crystal & space group & theory & result \\
\hline
La2GeAt2 & R-3m & r2SCAN+rVV10 & energy above the convex hull 0.0 meV/atom; D_calc 6.59 g/cm³; formation energy with SOC -1.264 eV atom⁻¹ \\
Hf4CuSi3 & Pmm2 & r²SCAN & Hf 5d PDOS per atom integrated over occupied states 3.2; normalized first moment of the occupied Hf 5d projected density of states about EF -2.28 eV; Cu 3d PDOS per atom integrated over occupied states 9.6; normalized first moment of the occupied Cu 3d projected density of states about EF -3.75 eV; Si 3p PDOS per atom integrated over occupied states 3.0; normalized first moment of the occupied Si 3p projected density of states about EF -3.69 eV \\
C4W9 & R32 & r²SCAN & DOS(EF) (with SOC) 0.40 per eV per atom; spin-orbit-corrected cohesive energy E_coh 7.57 eV atom⁻¹ \\
Np2O7Rb2Tl & P-1 & r2SCAN+U & enthalpy of formation -2.6 eV atom⁻¹ \\
Bi2LaMg2 & Cmcm & r2SCAN+rVV10 & mean La Bader volume 24.8 Å³; mean Mg Bader volume 16.5 Å³; mean Bi Bader volume 40.9 Å³ \\
BaGd2O4 & Fd-3m & r²SCAN & O 2p PDOS per atom integrated over occupied states 5.0; centre of gravity of the occupied O 2p states with respect to the top of the valence band -1.59 eV \\
Ba4MgSn3O12 & Im-3m & r²SCAN & Curie point 161 K; TMF 206 K; Weiss constant θ 206 K; magnon bandwidth 458 meV \\
ordered Mg0.5Zn0.5Ag & Fm-3m & r²SCAN & R at λ = 450 nm 56 %; R at λ = 550 nm 40 %; R at λ = 633 nm 89 %; R at λ = 650 nm 91 % \\